We ran TASK on r2SCAN geometries on phosphorus-doped SiGe (F-43m) with a dopant concentration of 2.2×10²⁰ atoms/cm³ (0.926% of the silicon replaced) (chemically ordered alloy, periodic neutral impurities, r2SCAN lattice of the undoped host, spin-orbit coupling neglected) (remark: not checked against measurements) and found that its number of free electrons per dopant atom is 1. We ran RPBE//r2SCAN+rVV10 on the removal of one surface atom as W(g) on tungsten (110) surface, bare before adsorption, with 4.7 × 10¹⁴ F atoms/cm² adsorbed (0.85 nm² surface cell) (remark: not checked against measurements; an upper bound) and found that its energy cost of removal at the easiest site found, with any ligands abstracted from the surface is 7.74 eV. We ran r2SCAN+rVV10//rev-vdW-DF2 on the reaction BH2OH* → BHOH* + H* on Mo(110) (remark: not checked against measurements) and found that its reaction energy for separately adsorbed reactants and products is -0.09 eV. We ran r2SCAN+rVV10 on the reaction Si2H6(g) → Si2H5* + H* (dissociative adsorption) at the two atoms of one dimer (bare Ge and bare Ge) on 2×1 reconstruction of the clean Si(001) surface (2.36 nm² surface cell) and found that its ΔE_ZPE of the intrinsic activation barrier (adsorbed state → TS) is -0.03 eV, its ZPE contribution to the saddle-point energy relative to the separated reactants is -0.01 eV, its ΔZPE_ads before reaction is 0.02 eV and its ZPE(product) − ZPE(separated reactants) is 0.02 eV. When Al-site Si at the symmetric tilt grain boundary with (101) boundary plane and [010] tilt axis in θ-CuAl2 (1 solute atom per 0.92 nm²) is calculated with r2SCAN meta-GGA (remark: not checked against measurements; a lower structure of the clean boundary exists), the change in Griffith work of interfacial separation per solute atom (Rice-Wang, negative if embrittling), solute at the energetically preferred site on either fracture surface is -0.34 eV, the areal change in separation energy caused by the solute, for the most favorable site on either fracture surface is -0.06 J m-2 and the surface binding energy of the solute with respect to a substitutional site in bulk CuAl2, most stable site on either fracture surface, negative for binding is -0.40 eV. When the oxygen-vacancy pair (O(C)–V(C)) in 4H-SiC (4H polytype, charge -1, spin 1/2, on the hexagonal site of C and the quasi-cubic site of C, about Cs symmetry, nucleus: C with 4 Si at 1.86 to 1.93 Å, 3.91 Å from the atom with the most spin) is calculated with HSE06 hybrid DFT, the smallest-magnitude principal value of the ¹³C hyperfine tensor is 13.6 MHz, the intermediate-magnitude principal value of the ¹³C hyperfine tensor is 13.9 MHz, the ¹³C hyperfine tensor eigenvalue with the largest absolute value is 14.2 MHz and the core-polarization contribution to the ¹³C isotropic hyperfine coupling constant is 0.35 MHz. When the reaction C2H5S2* + H* → ethanedithiol at a full inhibitor layer of 1,2-ethanedithiol (bound by ethanedithiol + OH* → C2H5S2* + H2O; 2.7 per nm²) on amorphous Al2O3 with 7.2×10¹⁴ OH/cm² (1.11 nm² supercell) is calculated with transition-state theory on r2SCAN+rVV10 (remark: this method missed its lab check on layers' densities and losses; one patch of a glass that a learned potential made; the reference surface relaxed to a lower form; the slab has a lower form), the log10 k_des (k_des in s⁻¹) for the gaseous product at 250 °C is 8.0. When Ga-substituted wurtzite AlN (8.33% cation-site substitution) (zero stress, single Al44Ga4N48 SQS, lowest-energy unconstrained switching path found, 48 f.u. reversed) is calculated with r2SCAN meta-GGA (remark: not checked against measurements), the ferroelectric switching barrier is 90.6 meV per formula unit. We ran CCSD(T)//ωB97X-D3(BJ) on the gas-phase ion-pair formation e⁻ + AlMe(vinyl) → AlMe⁺ + C2H3⁻ + e⁻ (remark: not checked against measurements) and found that its thermochemical threshold at 0 K is 9.38 eV. We ran r2SCAN meta-GGA on a Zn atom (neighbours O at 1.88, 1.90 and 1.99 Å; nearest metal Zn at 2.75 Å; 2.03 Å from the defect) at an O vacancy (charge +1; the missing O was bonded to 2 In and 2 Zn; nearest metals In at 2.0 Å, Zn at 2.0 Å, In at 2.5 Å, Zn at 2.6 Å and Zn at 3.5 Å) in amorphous phase of In-Ga-Zn-O with 1:1:2 cation stoichiometry (remark: a learned potential made the glass; this form is never the stable one in HSE06) and found that its N_s↑ − N_s↓ in the atom's PAW sphere is -0.003 electrons, its on-site p spin magnetisation within the PAW radius is 0.011 electrons and its net spin of d character in the atom's projector augmented-wave sphere is 0.022 electrons. When the reaction PCl3 → PCl2* + Cl* (opening one of the surface's Si-Si bonds) on Si(100)-(2×1), with one Cl on each dimer atom (1.18 nm² cell) is calculated with r2SCAN+rVV10, the length of the new P-Si bond in the product is 2.40 Å and the length of the new Cl-Si bond in the product is 2.08 Å. When LiMgPdSn in F-43m (r2SCAN structure) is calculated with LAK + Boltzmann transport with a constant mean free path (remark: not checked against measurements), the three-axis-averaged transverse orbital Δρ/ρ(0) at Bℓ = 100 T nm (ℓ the mean free path) is 0.58 %, the three-axis-averaged transverse orbital Δρ/ρ(0) at Bℓ = 1000 T nm (ℓ the mean free path) is 20 %, the longitudinal orbital MR (three-axis average, field × mean free path = 100 T nm) is 0.46 % and the longitudinal orbital MR (three-axis average, field × mean free path = 1000 T nm) is 17 %. We ran r2SCAN ΔSCF on r2SCAN+rVV10 geometries on a Si atom (in H4NSi3; bonded to 2 H and N, and to 2 Ir of the surface) of reacted trisilylamine (split into H4NSi3 (on Ir and O) and 5 × H (on Ir)) on Ir(111), with a quarter layer of O in fcc hollows (2×2) (coverage 0.98 per nm²) (remark: its lab check passed, but had no case like this; other products may be lower) and found that its Si 2p3/2 core-level binding energy (CLBE, Fermi-level reference, aligned to one measured peak) is 99.99 eV. When an O atom (bonded to 1 In and 2 Ga; 3.22 Å from the defect) (the lower in coupling of 2 such) at interstitial H (charge -1; as H on metal; nearest metals Zn at 1.7 Å, In at 1.9 Å, Ga at 2.9 Å, In at 3.1 Å and Ga at 3.5 Å) in amorphous InGaZnO4 generated with a cooling rate of 270 K/ps is calculated with HSE06 on r2SCAN geometries (remark: such values missed their lab check; a learned potential made the glass; usually not the lowest form at this charge; includes a lasting rearrangement of the glass), the C_Q (e²qQ/h) of ¹⁷O is 4.75 MHz. When charge-compensated Er-doped tetragonal ZrO2 (P42/nmc) with Er on 6.25% of cation sites and vacancies on 1.56% of O sites (on a (111) polar-phase template at 0% epitaxial strain, in its own energetically favored orientation, one Zr30Er2O63 quasirandom configuration) is calculated with r2SCAN meta-GGA (remark: not checked against measurements), the min(a_pc, b_pc, c_pc) is 5.104 Å, the intermediate edge length of the pseudocubic cell is 5.114 Å and the longest pseudocubic axis is 5.221 Å. We ran PBEsol on r2SCAN geometries on Mn migration by the vacancy mechanism in NiAl in Pm-3m (on Al's site, paired with a vacancy of Al) (remark: not checked against measurements) and found that its solute–vacancy binding enthalpy at 0 K (positive when the pair is bound) is -0.02 eV. We ran DFT-LDA on Mg and Zr co-doped wurtzite AlN (16.7% and 16.7% of cation sites, respectively) ((0001) thin film under +1% biaxial strain, one quasirandom Al32Mg8Zr8N48 supercell) (remark: the same calculation in r2SCAN+rVV10 missed its lab check) and found that its electromechanical coupling coefficient k_t² is 27.1 %. When a (111) superlattice of perovskite SrTiO3 and SrSnO3 (1 and 1 cation planes in turn, stress-free, space group P21/c) is calculated with DD-PBE0 on r2SCAN+rVV10 geometries (remark: not checked against measurements), the calculated bandgap is 5.09 eV. When NH2 on clean Ti(0001) (undissociated, 0.84 molecules/nm²) is calculated with rev-vdW-DF2 (remark: the program warned about an electronic state; at best metastable, as a reacted form is lower in r2SCAN+rVV10), the shortest bond length between an N atom of the adsorbate and an Ti atom of the surface is 2.19 Å. We ran rev-vdW-DF2//r2SCAN+rVV10 on HfCl4 adsorbed on a full inhibitor layer of butylphosphonic acid (bound by BuPO3H2 + OH* → PC4H10O3* + H2O; 4.7 per nm²), less one molecule per cell, on amorphous Ta2O5 with 4.7×10¹⁴ OH/cm² (1.27 nm² supercell) (remark: not checked against measurements; includes a rearrangement of the surface; one patch of a glass that a learned potential made; the reference layer relaxed to a lower form; the slab has a lower form) and found that its energy change on adsorption of the intact molecule (negative if bound) is -1.36 eV. When the reaction Ru(EtCp)(dmpd)* → Ru(dmpd)* + (EtCp)* on Ru(0001) (dmpd: 2,4-dimethylpentadienyl) is calculated with optB88-vdW//rev-vdW-DF2 (remark: the same calculation in rev-vdW-DF2 missed its lab check; a lower path, on which other bonds change too, may exist; DFT didn't follow the whole path; the saddle is mainly another motion than the bond's breaking), the E_TS relative to the gas-phase reactant is -0.52 eV. When a titanium-for-silicon substitution in Si2N2O in Cmc21, no. 36 (charge -2, spin 1, about C1 symmetry, nucleus: Si with 3 N at 1.64 to 1.76 Å and 1 O at 1.65 Å, 2.98 Å from the atom with the most spin, mean of 2 alike) is calculated with r2SCAN on HSE06 geometries (remark: this charge is never the stable one; the ground state is unsure), the net unpaired spin inside the atomic Voronoi polyhedron is 0.022 electrons. We ran B2GP-PLYP-D3(BJ)//ωB97X-D3(BJ) on gaseous IrS⁻ (triplet, anion of: iridium monosulfide) (remark: the singlet is spin-contaminated, so the true gap is probably about twice this) and found that its E(singlet) − E(triplet) is 0.14 eV. When tetrakis(dimethylamido)molybdenum adsorbed on a full inhibitor layer of acetylacetone (enol) (bound by Hacac → C5H7O2* + ½ H2; 3.4 per nm²) on clean TiN(100) (1.78 nm² supercell) is calculated with transition-state theory on optB88-vdW//r2SCAN+rVV10 (remark: not checked against measurements; its electronic state is in doubt; with estimated vibrations), the log10 of the first-order rate constant for molecular desorption in s⁻¹ at 150 °C is 11.1 and the log10 of the first-order rate constant for molecular desorption in s⁻¹ at 250 °C is 12.5.